Simulation summary

Compound, Space group, Functional, Remark, Result
Ca1 Ir2 Ta1, "P4/mmm, #123", DFT-r2SCAN, -, N(E_F) with SOC 0.53 per eV per atom; cohesive energy with SOC 6.15 eV/atom
antimony telluride iodide (SbTeI), "C2/m, #12", r2SCAN+rVV10, -, principal component of the electric field gradient at the iodine site -20.6 ×10²¹ V/m²; I-site field-gradient asymmetry parameter 0.67; unsigned quadrupole coupling constant (QCC) of I 343 MHz; highest pure quadrupole resonance frequency of iodine 95.8 MHz
Ge10 La7 Li8, "Cmmm, #65", DFT-r2SCAN, -, elastic constant C11 96.4 GPa; elastic constant C12 22.8 GPa; elastic constant C13 42.5 GPa; elastic constant C22 135 GPa; elastic constant C23 29.0 GPa; elastic constant C33 124 GPa
C1 Ge2 Nb4, "Pbam, #55", DFT-r2SCAN, -, reflectance at a wavelength of 450 nm 52 %; reflectance at a wavelength of 550 nm 51 %; reflectance at a wavelength of 633 nm 51 %; reflectance at a wavelength of 650 nm 51 %
Ca5 In4 Mg1, "P4/mmm, #123", DFT-r2SCAN, "metallic, and in good metals electrons carry most of the heat", ratio of bulk to shear moduli (K/G) 1.60; longitudinal speed of sound 4.05 km s⁻¹; transverse sound velocity 2.36 km s⁻¹; average sound speed v_avg 2.62 km s⁻¹; Θ_D 255 K; minimum lattice contribution to the thermal conductivity 0.52 W/mK
Bi1 La1 O1 S2, "P4/nmm, #129", r2SCAN+rVV10, -, mean atoms-in-molecules (AIM) charge on La 2.08 e; mean atoms-in-molecules (AIM) charge on Bi 1.33 e; mean atoms-in-molecules (AIM) charge on O -1.33 e; mean atoms-in-molecules (AIM) charge on S -1.04 e
Pr5Ge3C, P63/mcm, DFT-r2SCAN, -, "L* 72; CIELAB a* (+ red, − green) -2; color parameter b* 4; colour coordinate C* (CIELAB) 4"
Br2 I3 Na2 Tl3, "I4/mmm, #139", r2SCAN+rVV10, -, E_f -1.05 eV/atom
Cl6 Fe1 Rb2 Tl1, "R3̄m, #166", r2SCAN+U+rVV10, -, electron eff. mass (ab plane) 19 mₑ
Fe2 Sn2 Sr1, "Pmmn, #59", DFT-r2SCAN, -, Fe–Sn nearest-neighbor distance 2.65 Å; Sr–Fe nearest-neighbor distance 3.40 Å
Pu1 S4 Sr2, "Pbam, #55", r2SCAN+rVV10, -, modulus of the Pu atomic spin moment with SO coupling 3.80 μB; total m_s (with SOC) 3.86 μB per formula unit
Al4 Ir1 Pt3 Y2, "P4̄m2, #115", DFT-r2SCAN, -, absorptive part of the interband relative permittivity at 0.5 eV 68; absorptive part of the interband relative permittivity at 0.75 eV 39; absorptive part of the interband relative permittivity at 1 eV 31; absorptive part of the interband relative permittivity at 1.25 eV 25; absorptive part of the interband relative permittivity at 1.5 eV 23; absorptive part of the interband relative permittivity at 2 eV 16